Simulation summary

Ag-Au-Al compound Ag4Au7Al (space group #164) by r2SCAN → interband ε2 (0.5 eV) 100, interband ε2 (0.75 eV) 41, interband ε2 (1 eV) 25, interband ε2 (1.25 eV) 16, interband ε2 (1.5 eV) 11, interband ε2 (2 eV) 4.8
YPtSn2 (space group Cmcm) by r2SCAN → interband ε2 (3 eV) 15, interband ε2 (5 eV) 7.6
C13H7Cl2F4Hg2NO2 (space group #4) by r²SCAN+rVV10 → electrons per atom (filled shells, N 2p) 1.9, band centre from the valence band top (filled shells, N 2p) -7.61 eV, electrons per atom (filled shells, H 1s) 0.7, band centre from the valence band top (filled shells, H 1s) -5.12 eV, electrons per atom (filled shells, Hg 5d) 9.8, band centre from the valence band top (filled shells, Hg 5d) -5.52 eV
Tl3AcAs2O6 (space group #164) by r²SCAN shifted to the HSE06 gap → refractive index at 589 nm (across c) 2.21, refractive index at 589 nm (along c) 2.29
MgZrNiPt (space group F-43m) by r2SCAN → unscreened plasma energy of free electrons 3.50 eV, least unscreened plasma energy over polarisations 3.43 eV, lowest plasmon 13.94 eV, plasmonic quality −ε1/ε2 at 633 nm 0.02, sunlight absorbed by an opaque piece 41 %, daylight through a 10 nm film 37 %
wurtzite beryllium sulphide by r2SCAN → bulk modulus 97 GPa; vs experiment: BeS (F-43m): bulk modulus = 105 GPa
rubidium barium thorium selenide Rb2BaThSe4 (space group #10) by r²SCAN+rVV10 → formation energy -1.95 eV per atom
U2Co3Ge (space group P63/mmc) by r2SCAN → colour CIELAB (L*) 82, colour CIELAB (a*) 1, colour CIELAB (b*) 3, colour CIELAB (C*) 3